Simulation summary

| Compound | Space group | System | Method | Remark | Result |
|---|---|---|---|---|---|
| ordered PtS0.75Te1.25 | P3m1, trigonal | neutral S-site vacancy (site 1 of 3), supercell size: 36 atoms | r²SCAN+rVV10 | - | density of states within about 0.4 eV of the Fermi level 0.364 states/eV per atom |
| SnAuBa | P63/mmc, hexagonal | (11-20) surface, slab thickness = 4.7 Å | r²SCAN+SOC | - | density of states within about 0.2 eV of the Fermi level 1.089 states/eV per atom |
| Co2IrCr | Cmcm, orthorhombic | - | r2SCAN | doubtful | density of states within about 0.4 eV of the Fermi level 0.688 states/eV per atom; spin polarisation near the Fermi level -55.05 %; largest spin moment on one atom 2.823 μB |
| Hf4PtSe6Te4 | P3m1 | - | rVV10 | - | bulk modulus 33 GPa |
| Y6In2C | Fm-3m | P substituting for C, 1 in 4 | r2SCAN | - | lattice constant a 9.884 Å; mean distance from the doped site to its 6 nearest neighbours 2.583 Å; change in volume per atom 2.275 % |
| Sr5Se4Te | I4/m | S substituting for Se, 1 in 16 | PET-OMat-S (machine-learned potential) | - | substitution energy -0.08 eV |
| SrBaSi | F-43m, cubic | neutral Si-site vacancy, supercell size: 24 atoms | N12 | - | net spin moment of the cell 2 μB; largest spin moment on one atom 0.050 μB |
| TaGe | P213, cubic | (001) surface, slab thickness = 10.2 Å | PBEsol | - | work function 4.22 eV |
| In3Hg2Ag3Te8 | P-4, tetragonal | - | HISS | - | calculated band gap 1.03 eV |
| CoSrSi | P4/nmm, tetragonal | - | HSEsol | - | density of states within about 0.2 eV of the Fermi level 0.401 states/eV per atom |
| SrAg2GeS4 | Pmn21 | (110) surface, 10.6 Å film | PBEsol | - | electron affinity 3.51 eV |
| Zn7AuPt2 | P3m1, trigonal | (11-20) surface, slab thickness = 8.5 Å | vdW-DF3-opt1 | - | density of states within about 0.2 eV of the Fermi level 0.343 states/eV per atom |
| Al11RhLa | P-1, triclinic | neutral Al-site vacancy (next to 8 Al and 2 Rh), supercell size: 26 atoms | r2SCAN | - | mean outward shift of the defect site's first shell of neighbours -0.077 Å; largest shift of a host atom 0.215 Å |
| Al8CuRh2 | C2/m, monoclinic | - | HSE06 | - | calculated band gap 0.00 eV |
| Sr6RhSb2 | P-62m | - | r2SCAN | - | lattice constant a 8.778 Å; lattice constant c 4.725 Å; density 4.593 g/cm³; mean distance to the nearest neighbour 3.351 Å; shortest distance between two atoms 3.179 Å |
| Sc7Te | Cmcm, orthorhombic | P dopant on a Te site, on 1 of 4 sublattice sites | r2SCAN | - | density of states within about 0.4 eV of the Fermi level 1.221 states/eV per atom |